Simulation summary

Hf5Ru6Ga (space group Immm) by DFT (r2SCAN) -> plasma frequency 3.75 eV, root mean square (RMS) electron velocity on the Fermi surface 6.64 ×10⁵ m/s, ρ_0 × λ 23.9 ×10⁻¹⁶ Ω m², lowest plasma frequency ω_p 3.55 eV, ħω_p (max) 4.05 eV, product of resistivity and electron mean free path along the most favourable axis 20.9 ×10⁻¹⁶ Ω m²
GaInPd6 (space group P4/mmm) by DFT (r2SCAN) -> plasma frequency 4.83 eV, root mean square (RMS) electron velocity on the Fermi surface 4.16 ×10⁵ m/s, ρ_0 × λ 10.4 ×10⁻¹⁶ Ω m², lowest plasma frequency ω_p 4.74 eV, ħω_p (max) 4.87 eV, product of resistivity and electron mean free path along the most favourable axis 10.3 ×10⁻¹⁶ Ω m²
Sn2Rh2La (space group I4/mmm) by DFT (r2SCAN) -> plasma frequency 3.66 eV, root mean square (RMS) electron velocity on the Fermi surface 4.43 ×10⁵ m/s, ρ_0 × λ 17.7 ×10⁻¹⁶ Ω m², lowest plasma frequency ω_p 3.12 eV, ħω_p (max) 4.56 eV, product of resistivity and electron mean free path along the most favourable axis 12.7 ×10⁻¹⁶ Ω m²
Al6PdRhSr2 (space group R-3m) by DFT (r2SCAN) -> plasma frequency 2.61 eV, root mean square (RMS) electron velocity on the Fermi surface 3.77 ×10⁵ m/s, ρ_0 × λ 29.0 ×10⁻¹⁶ Ω m², lowest plasma frequency ω_p 2.51 eV, ħω_p (max) 2.79 eV, product of resistivity and electron mean free path along the most favourable axis 25.8 ×10⁻¹⁶ Ω m²
Sn4Cu2NbZr (space group P4mm) by DFT (r2SCAN) -> plasma frequency 2.50 eV, root mean square (RMS) electron velocity on the Fermi surface 4.45 ×10⁵ m/s, ρ_0 × λ 37.1 ×10⁻¹⁶ Ω m², lowest plasma frequency ω_p 1.67 eV, ħω_p (max) 2.83 eV, product of resistivity and electron mean free path along the most favourable axis 29.5 ×10⁻¹⁶ Ω m²
ZnMnB (space group Cmcm) by DFT (r2SCAN) -> plasma frequency 4.27 eV, root mean square (RMS) electron velocity on the Fermi surface 4.64 ×10⁵ m/s, ρ_0 × λ 12.9 ×10⁻¹⁶ Ω m², lowest plasma frequency ω_p 3.02 eV, ħω_p (max) 5.13 eV, product of resistivity and electron mean free path along the most favourable axis 9.38 ×10⁻¹⁶ Ω m²
In2Zn15La2 (space group R-3m) by DFT (r2SCAN) -> plasma frequency 4.11 eV, root mean square (RMS) electron velocity on the Fermi surface 7.35 ×10⁵ m/s, ρ_0 × λ 22.4 ×10⁻¹⁶ Ω m², lowest plasma frequency ω_p 3.87 eV, ħω_p (max) 4.57 eV, product of resistivity and electron mean free path along the most favourable axis 19.2 ×10⁻¹⁶ Ω m²
Ir2RuCoLa8 (space group P2/m) by DFT (r2SCAN) -> plasma frequency 2.45 eV, root mean square (RMS) electron velocity on the Fermi surface 3.21 ×10⁵ m/s, ρ_0 × λ 27.6 ×10⁻¹⁶ Ω m², lowest plasma frequency ω_p 2.26 eV, ħω_p (max) 2.74 eV, product of resistivity and electron mean free path along the most favourable axis 22.4 ×10⁻¹⁶ Ω m²
Os2YbP2 (space group I4/mmm) by DFT (r2SCAN) -> plasma frequency 3.85 eV, root mean square (RMS) electron velocity on the Fermi surface 4.42 ×10⁵ m/s, ρ_0 × λ 15.1 ×10⁻¹⁶ Ω m², lowest plasma frequency ω_p 3.37 eV, ħω_p (max) 4.66 eV, product of resistivity and electron mean free path along the most favourable axis 10.3 ×10⁻¹⁶ Ω m²
PuLu4N5 (space group I4/mmm) by DFT (r2SCAN) -> plasma frequency 1.10 eV, root mean square (RMS) electron velocity on the Fermi surface 3.90 ×10⁵ m/s, ρ_0 × λ 180 ×10⁻¹⁶ Ω m², lowest plasma frequency ω_p 0.32 eV, ħω_p (max) 1.32 eV, product of resistivity and electron mean free path along the most favourable axis 126 ×10⁻¹⁶ Ω m²
Pt2Sc5Sb (space group I4/mcm) by DFT (r2SCAN) -> plasma frequency 1.52 eV, root mean square (RMS) electron velocity on the Fermi surface 1.83 ×10⁵ m/s, ρ_0 × λ 43.4 ×10⁻¹⁶ Ω m², lowest plasma frequency ω_p 1.29 eV, ħω_p (max) 1.90 eV, product of resistivity and electron mean free path along the most favourable axis 30.1 ×10⁻¹⁶ Ω m²
ZnRh2YCa (space group Imm2) by DFT (r2SCAN) -> plasma frequency 4.12 eV, root mean square (RMS) electron velocity on the Fermi surface 5.43 ×10⁵ m/s, ρ_0 × λ 16.4 ×10⁻¹⁶ Ω m², lowest plasma frequency ω_p 3.73 eV, ħω_p (max) 4.59 eV, product of resistivity and electron mean free path along the most favourable axis 12.4 ×10⁻¹⁶ Ω m²